First-principles data

formula & space group & case & theory & remark & result \\
\hline
SiC & P6$_3$mc, #186 & Cr_Si at the Si core of the vacancy-type Frank partial dislocation, 4H polytype, b = 1/4[0001], line direction ⟨11-20⟩, fault plane (0001), lowest-energy core found, one defect every 12.3 Å along the line & dielectric-dependent r2SCAN hybrid on r2SCAN geometries & the same calculation in r2SCAN missed its lab check in Si & binding energy to the dislocation (positive if they attract, Fermi level at mid-gap, charge -1 at the core and 0 in the bulk) 1.40 eV \\
Si & Fd-3m & interstitial H at the perfect 60° dislocation, Burgers vector 1/2⟨110⟩, line along ⟨110⟩, glide plane (111), core structure: glide set, with a 5/7 ring and its core atoms paired along the line, one defect per 15.4 Å of line & HSE06 on r2SCAN geometries & the same calculation in r2SCAN missed its lab check & binding energy to the dislocation (positive if they attract, Fermi level at mid-gap, charge 0 at the core and +1 in the bulk) 0.73 eV; binding energy to the dislocation (positive if they attract, charge +1) 0.61 eV \\